r²SCAN+rVV10 gives Ba6S2Se3Te (space group No. 12) (for T = 600 K) a third- to second-order force ratio F3/F2 in percent at classical thermal displacements of 27, a percent of heat-carrying phonon scattering due to four-phonon processes of 14 and a wave-like tunneling share of κL in percent of 14. r²SCAN+U+rVV10 gives Br6TlW (space group No. 15) a net spin moment of 0.00 μB/atom.